{"formula": "Ru at the Σ5 (210)[001] symmetric tilt grain boundary in fcc Cu", "case": "substituting for Cu, 3.5 solute atoms per nm²", "xc": "r²SCAN", "smallest distance between an ruthenium atom and any copper atom [angstrom]": 2.62, "ruthenium solute charge by Bader partitioning [e]": -0.11, "segregation-induced normal expansion of the grain boundary, relative to the undecorated boundary [angstrom]": 0.03}
{"formula": "isolated neutral Mn–Se atom pair", "case": "lowest-energy electronic solution found, vs. two non-interacting atoms", "xc": "scalar-relativistic r2SCAN", "remark": "not checked against measurements", "interaction energy at a separation of 0.6 Å [eV]": 768.8, "interaction energy at a separation of 0.7 Å [eV]": 461.4, "interaction energy at a separation of 0.8 Å [eV]": 281.7, "interaction energy at a separation of 0.9 Å [eV]": 172.3, "interaction energy at a separation of 1 Å [eV]": 106.6, "interaction energy at a separation of 1.1 Å [eV]": 66.78}